Calculated properties

EAM (force field) gives CoNiCu3 (Cm) (+5.4% shear strain between [001] and [010]) a strain energy of 9.339 meV per atom and a shear component of the stress tensor of 4.764 GPa.

GFN1-xTB (tight binding) predicts that trigonal GaAl5P6 (P31m) (uniaxial [11-20] strain of -0.5%) has a strain energy of 0.166 meV per atom and a uniaxial stress (tension positive) of -0.512 GPa.

PET-MAD-S 1.6 (machine-learned potential) predicts that tetragonal Hf5TaAg2 (P-4m2) (ε = +2.4% along [001], all other strain components zero) has a strain energy of 8.000 meV per atom and a uniaxial stress (tension positive) of 5.292 GPa.

PET-OMAD-S (machine-learned potential) predicts that rhombohedral BaTl2Se2O8 (R-3m) (applied [0001]–[11-20] shear of +1.8%) has a strain energy of 0.223 meV per atom and a shear component of the stress tensor of 0.230 GPa.

DFT (PBEsol) gives rhombohedral In5N2As2Sb (R3m) (uniaxial [0001] strain of +2%) a strain energy of 2.926 meV per atom and a uniaxial stress (tension positive) of 2.068 GPa.

PET-OMat-S (machine-learned potential) predicts that PtSn4 (Ccce) (+1.5% shear strain between [010] and [001]) has a strain energy of 0.367 meV per atom and a shear component of the stress tensor of 0.306 GPa.

MS-B86bl gives full-Heusler MnFe2Si ((001) plane strained biaxially by +3%, remaining dimensions unchanged) (remark: doubtful: the reference from which the result counts may be unsound) a strain energy of 18.56 meV per atom.

PET-OMAD-S (machine-learned potential) gives inverse perovskite Ba3GeO (Pnma) (applied [001]–[100] shear of +3.6%) a strain energy of 2.756 meV per atom and a shear component of the stress tensor of 0.670 GPa.

PET-OMat-S (machine-learned potential) predicts that Ta8Co2AlGa (P422) (-2% biaxial strain in the (001) plane) has a strain energy of 14.49 meV per atom and an average of the two in-plane principal stresses (tension taken as positive) of -7.353 GPa.

EAM (force field) predicts that orthorhombic Fe7Ni (Pmmm) (+1% isotropic strain within the (100) plane) has a strain energy of 1.135 meV per atom and an average of the two in-plane principal stresses (tension taken as positive) of 1.577 GPa.

SevenNet-l3i5 (machine-learned potential) predicts that MgY2Ni4Si3 (P-4m2) (+1% biaxial strain in the (110) plane) has a strain energy of 1.653 meV per atom and an average of the two in-plane principal stresses (tension taken as positive) of 1.711 GPa.

PET-MAD-S 1.6 (machine-learned potential) gives tetragonal TaPd (P4/nmm) (+3% isotropic strain within the (001) plane) a strain energy of 20.74 meV per atom and an average of the two in-plane principal stresses (tension taken as positive) of 6.295 GPa.

PET-OMat-S (machine-learned potential) predicts that Y2Si2O7 (P21/m) (+2.25% shear strain between [001] and [010]) has a strain energy of 1.571 meV per atom and a shear component of the stress tensor of 1.676 GPa.

r2SCAN meta-GGA predicts that AgZnNbO4 (I-4) (+0.75% biaxial strain in the (001) plane) has a strain energy of 0.084 meV per atom and an average of the two in-plane principal stresses (tension taken as positive) of 0.217 GPa.

Tersoff (force field) gives tetragonal ordered Ge0.875Si0.125 (P-4m2) (ε = +2% along [100], all other strain components zero) a strain energy of 4.378 meV per atom and a uniaxial stress (tension positive) of 3.109 GPa.

PET-OMAD-S+D3(BJ) (machine-learned potential) predicts that KInS2 (Pna21) (+2% biaxial strain in the (100) plane) has a strain energy of 4.378 meV per atom and an average of the two in-plane principal stresses (tension taken as positive) of 1.296 GPa.

r2SCAN+D3(BJ) gives monoclinic Mo2ReS4Se2 (Cm) (-0.75% isotropic strain within the (001) plane) a strain energy of 0.636 meV per atom and an average of the two in-plane principal stresses (tension taken as positive) of -0.579 GPa.

DFT (PBEsol) gives Sc2Ga4AlInO12 (C2) (+1% uniaxial strain along [100]) a strain energy of 0.449 meV per atom and a uniaxial stress (tension positive) of 1.578 GPa.

r2SCAN meta-GGA gives tetragonal PtZn8 (I4/mmm) (+1% isotropic strain within the (001) plane) (remark: doubtful) a strain energy of 0.973 meV per atom.

DFT (PBEsol) gives Na2ThSb2 (P-3m1) (+0.75% shear strain between [1-100] and [11-20]) a strain energy of 0.123 meV per atom and a shear component of the stress tensor of 0.171 GPa.

PET-OMat-S (machine-learned potential) gives HfTi3O8 (Cm) (+1% biaxial strain in the (001) plane) a strain energy of 1.872 meV per atom and an average of the two in-plane principal stresses (tension taken as positive) of 2.428 GPa.

PET-MAD-S 1.6 (machine-learned potential) gives rhombohedral perovskite BiAlO3 (uniaxial [11-20] strain of -2.4%) a strain energy of 4.906 meV per atom and a uniaxial stress (tension positive) of -5.624 GPa.

HISS predicts that triclinic Y3CuSe6 (P-1) (uniaxial [001] strain of +1%) has a strain energy of 0.558 meV per atom and a uniaxial stress (tension positive) of 0.697 GPa.

PET-MAD-S 1.6 (machine-learned potential) predicts that tetragonal CdHgZn2S4 (I-42m) (uniaxial [001] strain of -1%) has a strain energy of 0.230 meV per atom and a uniaxial stress (tension positive) of -0.338 GPa.

DFT (PBEsol) gives rhombohedral Ga2Al5Sb7 (R3m) (+2% isotropic strain within the (0001) plane) a strain energy of 7.974 meV per atom and an average of the two in-plane principal stresses (tension taken as positive) of 2.155 GPa.

DFT (PBEsol) predicts that monoclinic La2Zr2O7 (C2/m) (-3% isotropic strain within the (001) plane) has a strain energy of 16.74 meV per atom and an average of the two in-plane principal stresses (tension taken as positive) of -4.906 GPa.

r2SCAN meta-GGA predicts that orthorhombic Al4Se4TeS (Pmm2) (+3% isotropic strain within the (100) plane) has a strain energy of 10.04 meV per atom and an average of the two in-plane principal stresses (tension taken as positive) of 1.876 GPa.

BEEF-vdW gives monoclinic Cu2HfTe3 (C2/m) (ε = -3.6% along [100], all other strain components zero) a strain energy of 9.396 meV per atom and a uniaxial stress (tension positive) of -3.297 GPa.

PET-OMat-S (machine-learned potential) predicts that monoclinic Pt3SSe3Te2 (Cm) (+1% isotropic strain within the (001) plane) has a strain energy of 1.891 meV per atom and an average of the two in-plane principal stresses (tension taken as positive) of 1.321 GPa.

PET-OMat-S (machine-learned potential) predicts that monoclinic TaNb2Co2Al7 (Cm) (uniaxial [010] strain of -1.5%) has a strain energy of 3.024 meV per atom and a uniaxial stress (tension positive) of -4.359 GPa.

DFT (PBEsol) predicts that SiGe3 (P3m1) (-1.5% biaxial strain in the (0001) plane) has a strain energy of 6.218 meV per atom and an average of the two in-plane principal stresses (tension taken as positive) of -2.969 GPa.

rMS-RPBEl gives CuAu-ordered CuInS2 (uniaxial [110] strain of +0.5%) a strain energy of 0.040 meV per atom and a uniaxial stress (tension positive) of 0.224 GPa.